Computed values

r2SCAN shifted to the HSE06 gap predicts that Bi2TiO5 in C2/c has a direct optical absorption onset E_onset at 1 μm⁻¹ of 4.19 eV, a calculated optical absorption onset relative to Eg of 0.13 eV, a direct optical absorption onset E_onset at 10 μm⁻¹ of 4.51 eV, a coefficient of direct absorption for 589 nm light of 0.00 per μm and a maximum theoretical PV efficiency for a 0.5-micrometer-thick absorber (direct absorption only) of 0.0 %.

r2SCAN shifted to the HSE06 gap predicts that Li5RuO5 in C2/m has a direct optical absorption onset E_onset at 1 μm⁻¹ of 2.87 eV, a calculated optical absorption onset relative to Eg of 0.09 eV, a direct optical absorption onset E_onset at 10 μm⁻¹ of 3.14 eV, a coefficient of direct absorption for 589 nm light of 0.00 per μm and a maximum theoretical PV efficiency for a 0.5-micrometer-thick absorber (direct absorption only) of 6.1 %.